wurtzite GaN doped with 33.3% Lu on the cation sites, (0001) thin film under +3% biaxial strain, one quasirandom Ga₃₂Lu₁₆N₄₈ supercell by r2SCAN+rVV10 => mean dimensionless internal parameter, u 0.4029